compound  space group  system  method  volume [Å³ per atom]
InBP2  P-4m2, No. 115  +2% isotropic strain within the (001) plane  PBE+D4  18.0
Sn3SeTe2  P-3m1, No. 164  at 8 GPa  PET-OMAD-S (machine-learned potential)  25.8